Computed values

## Ta$_3$Mo$_2$ (space group R-3m)
HSE06 results
calculated band gap: 0.0 eV